Computed values

α-quartz SiO₂ (space group P3₂21), P_Si–Va_O center, charge-state-specific ground-state geometry
functional: DFT (r2SCAN)
remark: its two charges lie on unlike sites or axes; not checked against measurements
transition level above valence band (+1/0): 4.57 eV
pressure coefficient of the transition level's height above the valence band (+1/0): 83 meV/GPa
pressure coefficient of the transition level's depth below the conduction band (+1/0): 11 meV/GPa